{"compound": "F4 Mo1 N2", "space_group": "P-1", "system": "-0.8% uniaxial strain along [100]", "method": "r²SCAN+rVV10", "remark": "without LO-TO splitting", "ω_max(Γ) [cm-1]": 2417}